First-principles data

GaAlB2N4 (Amm2) by DFT-r2SCAN (remark: doubtful) -> average electron effective mass 0.49 m_0
SnZr2HfO8 (P-42m, #111) by r2SCAN+D3(BJ)-ATM -> average electron effective mass 1.17 m_0
Ba2HFCl2 (P-4m2, #115) by DFT-r2SCAN -> average electron effective mass 0.59 m_0
In2GaAlO6 (P-6m2) by PBEsol+D3(BJ) -> average electron effective mass 0.23 m_0